* wurtzite AlN, silicon dopant on a nitrogen site ($\mathrm{Si_{N}}$), charge 0, spin 1/2, about C1 symmetry, nucleus: N with 4 Al at 1.88 to 1.91 Å, 3.13 Å from the atom with the most spin, mean of 2 alike: HSE net p spin on the atom (in its PAW sphere) 0.049 electrons